According to HSE06 on r2SCAN geometries, an O atom (bonded to 2 In and 1 Zn at 1.97 to 2.06 Å) in InGaZnO4 in a low-density amorphous state at 5.24 g/cm³ (melt-quench model no. 7, without defects) (remark: such values missed their lab check; a learned potential made the glass) has a nuclear quadrupole coupling constant C_Q of ¹⁷O of 3.18 MHz.